According to r2SCAN, HfV2In4 in I4/mmm has a lowest optical-branch frequency at the BZ center (negative for an imaginary mode) of 57.22 1/cm.
According to PBEsol, Ti₃Pt₃PbSi₂ in Imm2 has a lowest optical-branch frequency at the BZ center (negative for an imaginary mode) of 89.37 1/cm.
According to r2SCAN, orthorhombic AgCNS ((001) in-plane biaxial strain of -1%) has a lowest optical-branch frequency at the BZ center (negative for an imaginary mode) of 12.39 1/cm, a one-third of the trace of the high-frequency dielectric tensor of 3.691 and a static refractive index n(0) averaged over directions of 1.921.
At the PBEsol level, PbTe in P6₃/mmc ((112̄0) in-plane biaxial strain of +1.2%) shows a lowest optical-branch frequency at the BZ center (negative for an imaginary mode) of 19.78 1/cm.
At the PET-MAD-S 1.6 (machine-learned potential) level, WIn₂AsO₈ in Cmmm shows a lowest optical-branch frequency at the BZ center (negative for an imaginary mode) of -215.3 1/cm.
At the PBEsol level, RbAg₂AuS₂ in C2/m (+1.6% biaxial strain parallel to (010), zero out-of-plane strain) shows a lowest optical-branch frequency at the BZ center (negative for an imaginary mode) of 41.26 1/cm, a one-third of the trace of the high-frequency dielectric tensor of 5.396 and a static refractive index n(0) averaged over directions of 2.323.
At the PBEsol level, MgCdZn₃Te₅ in R3m shows a lowest optical-branch frequency at the BZ center (negative for an imaginary mode) of 23.05 1/cm.
According to PBEsol, Y₂RuAgC in P4/mmm has a lowest optical-branch frequency at the BZ center (negative for an imaginary mode) of 52.17 1/cm.
At the PBEsol level, Li₂MgHgF₆ in R3 shows a lowest optical-branch frequency at the BZ center (negative for an imaginary mode) of 96.65 1/cm, a one-third of the trace of the high-frequency dielectric tensor of 2.556, a static refractive index n(0) averaged over directions of 1.599 and a refractive index difference n_e − n_o of -0.015.
According to PBEsol, Mg₄RhPd₂Au in R3̄m (+2% uniaxial deformation along [0001], cell otherwise fixed) has a lowest optical-branch frequency at the BZ center (negative for an imaginary mode) of 76.20 1/cm.
At the PET-OMat-S (machine-learned potential) level, AgIr7 in P4/mmm (-0.5% biaxial strain in the (110) plane) shows a lowest optical-branch frequency at the BZ center (negative for an imaginary mode) of 49.78 1/cm.
At the PET-OMAD-S (machine-learned potential) level, MgAgPdAu in Pmmm shows a lowest optical-branch frequency at the BZ center (negative for an imaginary mode) of 105.3 1/cm.